{"compound": "SrMg15O16", "space_group": "Im-3m", "method": "DFT-r2SCAN", "shear modulus [GPa]": 120, "Young's modulus (Y) [GPa]": 286}
{"compound": "BaPa2O6", "space_group": "P-31m, #162", "method": "DFT-r2SCAN", "shear modulus [GPa]": 32, "Young's modulus (Y) [GPa]": 84}
{"compound": "Li2MoTe2", "space_group": "R-3c, #167", "method": "r²SCAN+rVV10", "shear modulus [GPa]": 16, "Young's modulus (Y) [GPa]": 40}
{"compound": "Cs3Ca2F7", "space_group": "I4/mmm, #139", "method": "DFT-r2SCAN", "shear modulus [GPa]": 20, "Young's modulus (Y) [GPa]": 52}
{"compound": "AgGaSe2", "space_group": "P-4m2, #115", "method": "r²SCAN+rVV10", "shear modulus [GPa]": 17, "Young's modulus (Y) [GPa]": 46}
{"compound": "ScInS2", "space_group": "R-3m, #166", "method": "r²SCAN+rVV10", "shear modulus [GPa]": 31, "Young's modulus (Y) [GPa]": 79}
{"compound": "BeCo23O24", "space_group": "P1", "method": "r²SCAN+U", "shear modulus [GPa]": 37, "Young's modulus (Y) [GPa]": 103}
{"compound": "Y2WO6", "space_group": "P42/mnm, #136", "method": "DFT-r2SCAN", "shear modulus [GPa]": 73, "Young's modulus (Y) [GPa]": 191}
{"compound": "HfZrAl19B42", "space_group": "Pm, #6", "method": "DFT-r2SCAN", "shear modulus [GPa]": 117, "Young's modulus (Y) [GPa]": 292}
{"compound": "Ba10Ge2O11", "space_group": "R-3m, #166", "method": "r²SCAN+rVV10", "shear modulus [GPa]": 37, "Young's modulus (Y) [GPa]": 96}
{"compound": "V2O5", "space_group": "C2/m, #12", "method": "r²SCAN+D4", "shear modulus [GPa]": 28, "Young's modulus (Y) [GPa]": 71}
{"compound": "InAl7N8", "space_group": "Cm", "method": "DFT-r2SCAN", "shear modulus [GPa]": 117, "Young's modulus (Y) [GPa]": 293}